Simulation summary

When a defect pair of a C self-interstitial and Ti incorporated on the Si sublattice in 4H-carborundum (4H polytype, charge +1, spin 1/2, on the quasi-cubic site of Si, about Cs symmetry, nucleus: C with 1 C at 1.29 Å, 2 Si at 1.89 Å and 1 Ti at 2.31 Å, with the most spin) is calculated with DD-PBE0 on HSE06 geometries (remark: this charge is never the stable one), the isotropic ¹³C hyperfine coupling a is 27.9 MHz, the axial ¹³C hyperfine coupling b (A∥ = a + 2b) is 26.6 MHz and the net spin on the atom (in its Voronoi cell) is 0.283 electrons. When a Zr substitutional in diamond (carbon) (charge -1, spin 1/2, about D2d symmetry, nucleus: C with 4 C at 1.48 to 1.57 Å, 2.61 Å from the atom with the most spin, mean of 8 alike) is calculated with HSE06, the isotropic ¹³C hyperfine coupling a is 52.3 MHz, the axial ¹³C hyperfine coupling b (A∥ = a + 2b) is 1.04 MHz, the net spin on the atom (in its Voronoi cell) is 0.016 electrons, the net s spin on the atom (in its PAW sphere) is 0.007 electrons and the net p spin on the atom (in its PAW sphere) is 0.005 electrons.